- C15 HfZn₂ in Fd-3m, cubic: DFT (r2SCAN) softest optical mode frequency at q = 0 (negative if unstable) 102.2 cm-1
- hexagonal InN, +3.6% shear deformation between [0001] and [1-100]: GFN1-xTB (tight binding) softest optical mode frequency at q = 0 (negative if unstable) 67.70 cm-1